Calculated properties

Sr4Ni3AuIn4 [Pm] / DFT (LDA) / theoretical electronic band gap: 0.00 eV
BN [P-6m2], +2% uniaxial strain along [1-100] / r2SCAN+rVV10 / mean transverse strain ε<sub>trans</sub>: -0.183 %
Zn<sub>3</sub>Se<sub>2</sub>Te [I-4m2] / DFT-PBEsol / extinction coefficient at 193 nm: 2.229
CuAlTiSe<sub>4</sub> [I-4] / DFT-PBEsol / elastic Debye temperature θ<sub>D</sub>: 213.4 K